## AgGa6Al5 (C2/m)
r²SCAN results
mean Bader basin volume (Ag): 19.3 Å³
mean Bader basin volume (Ga): 21.1 Å³
mean Bader basin volume (Al): 12.5 Å³

## lanthanum sesquiselenide (No. 62)
r²SCAN+rVV10 shifted to the HSE06 gap results
calculated onset above band gap: 0.70 eV
onset of direct absorption at 10 per μm: 2.69 eV
direct absorption at 589 nm: 4.2 per μm
efficiency of an ideal solar cell 0.5 μm thick by direct absorption: 16.2 %

## Lu5GaS9 (No. 2)
r²SCAN results
shear modulus: 33.7 GPa
Young's modulus: 83.7 GPa
Poisson ratio: 0.24
density: 5.71 g/cm³
hydrostatic bulk modulus: 54.2 GPa
universal anisotropy index: 0.19

## Cu2TiSn (No. 123)
r²SCAN results
nearest neighbours (Cu–Sn): 2.79 Å
nearest neighbours (Cu–Ti): 2.79 Å

## YMnC2 (No. 38)
r²SCAN results
field gradient Vzz (C): 2.11 ×10²¹ V/m²
field gradient's asymmetry (C): 0.64

## MgZn(TeO3)2 (No. 15)
r²SCAN results
electrons per atom (filled shells, Zn 3d): 9.9
band centre from the valence band top (filled shells, Zn 3d): -4.69 eV
electrons per atom (filled shells, Te 5s): 1.3
band centre from the valence band top (filled shells, Te 5s): -8.14 eV
electrons per atom (filled shells, Te 5p): 1.9
band centre from the valence band top (filled shells, Te 5p): -4.48 eV

## CsCo2InCl8 (No. 148)
r²SCAN+U+rVV10 results
Curie Weiss temperature: -0.82 K

## Yb3BiRu4O14 (No. 166)
r²SCAN results
sizes of spin moments (with spin-orbit coupling, Yb): 0.69 μB
sizes of spin moments (with spin-orbit coupling, Ru): 1.17 μB
net spin moment (with spin-orbit coupling): 0.55 μB per formula unit

## La4FeSb2S10 (Pbcm)
r²SCAN results
hole mass (along c): 1.0 m_e
hole mass (along b): 9.3 m_e

## LuRu4B4 (No. 142)
r²SCAN results
quadrupole coupling size (Ru): 63.1 MHz
highest NQR line (Ru): 17.0 MHz
field gradient Vzz (B): 0.45 ×10²¹ V/m²
field gradient's asymmetry (B): 0.88
quadrupole coupling size (B): 0.440 MHz
highest NQR line (B): 0.247 MHz

## Nd3Ag4Sn4 (No. 71)
r²SCAN results
unscreened plasma energy of free electrons: 2.89 eV
least unscreened plasma energy over polarisations: 2.14 eV
lowest plasmon: 12.48 eV
sunlight absorbed by an opaque piece: 50 %
daylight through a 10 nm film: 24 %
width of hyperbolic range: 0.00 eV

## BiRh(SeO3)3 (No. 19)
r²SCAN results
mean Bader charge (Bi): 2.09 e
mean Bader charge (Rh): 1.47 e
mean Bader charge (Se): 2.07 e
mean Bader charge (O): -1.09 e